Computed values

1. LiNbO3-type ZnSnO₃: PBE+D3 (remark: doubtful: it includes the strain energy of another functional's geometry) energy relative to the P2/c structure -139.9 meV/atom
2. SnBr4 [P21/c]: DFT-LDA computed band gap 2.31 eV
3. Sr₂SiCO₆ [R32], ε_biax = +3% in the (0001) plane: PET-OMat-S (machine-learned potential) volume 16.1 Å³ per atom
4. SnSi₃C₂Ge₂ [Amm2]: GGA-PBEsol formation energy 0.37 eV per atom
5. WPt2Te6, sheet: GGA-PBEsol work function 4.13 eV
6. Y2S2Se [P-3m1]: PBE+D3(BJ) hole mass (harmonic mean over directions) 1.341 m_e
7. Hf₅ZrCN₅ [Cm], uniaxially strained by -2.4% along [001], zero transverse strain: r²SCAN mean distance to the nearest neighbour 2.227 Å, shortest distance from Hf to its first shell of neighbours 2.202 Å, longest distance from Hf to its first shell of neighbours 2.308 Å
8. KFe2As2 [I4/mmm]: GGA-PBEsol formation energy -0.31 eV per atom
9. SiGe₃ [P3m1], ε_biax = +0.75% in the (0001) plane: r²SCAN computed smallest direct gap 0.465 eV
10. Ni3Sn4 [C2/m]: GGA-PBEsol shortest distance from Ni to its first shell of neighbours 2.517 Å, longest distance from Ni to its first shell of neighbours 2.733 Å
11. NbWO₅ [Amm2], ε_biax = +2.4% in the (001) plane, all other strains zero: GGA-PBE density of states within about 0.2 eV of the Fermi level 0.509 states/eV per atom, energy relative to the unstrained cell 26.28 meV/atom, mean in-plane stress, positive in tension 11.95 GPa
12. NaMnH₃ [Pm-3m]: SevenNet-0 (machine-learned potential) (remark: not the ground state) shear modulus (Hill average) 30.59 GPa, Young's modulus (Hill average) 77.68 GPa, highest zone-centre vibration of the computed cell 1584 cm⁻¹, Poisson's ratio (Hill average) 0.270, longitudinal speed of sound in a polycrystal 5.727 km/s, transverse speed of sound in a polycrystal 3.216 km/s
13. Ge₂Si [I4/mmm]: DFT-LDA (remark: doubtful: it includes the strain energy of another functional's geometry) energy relative to the P3m1 structure 364.9 meV/atom
14. Sc₂AlRuO₆ [R3]: GGA-PBE formation energy -2.64 eV per atom
15. MoO₃ [Cmcm]: PET-MAD-S 1.6 (machine-learned potential) (remark: doubtful: it includes the strain energy of another functional's geometry) energy relative to the P21/m structure 18.26 meV/atom
16. ZnO [P6₄22]: GGA-PBEsol computed band gap 0.22 eV; vs measured: ZnO (phase not stated): band gap = 3.44 eV (direct, extrapolated to 0 K)
17. MgCuW₂O₈ [P2]: GGA-PBE formation energy -2.00 eV per atom
18. Ru3Si [Fm-3m], on the lattice of Fe3Si: LDA (VWN) density of states within about 0.2 eV of the Fermi level 1.292 states/eV per atom, mean Fermi velocity 2.637 10⁵ m/s
19. RuSTe [Cm], ε_biax = -2% in the (001) plane: GGA-PBEsol volume 19.3 Å³ per atom
20. Ru₃Cu₄Al₃ [Pm], under 2.5 GPa pressure: r²SCAN density of states within about 0.2 eV of the Fermi level 0.496 states/eV per atom
21. TiSi₄C₅ [R3m]: SevenNet-l3i5+D3(BJ) (machine-learned potential) bulk modulus 177 GPa
22. Mg₂Mn₂N [P4/mmm]: GGA-PBE formation energy -0.03 eV per atom
23. L12 MnPd₃ [Pm-3m]: PET-OMat-S (machine-learned potential) longitudinal speed of sound in a polycrystal 4.446 km/s, transverse speed of sound in a polycrystal 2.173 km/s, elastic Debye temperature 294.2 K
24. Nb2O5 [P2/m]: DFT-LDA (remark: doubtful: it includes the strain energy of another functional's geometry) energy relative to the I4/mmm structure -163.3 meV/atom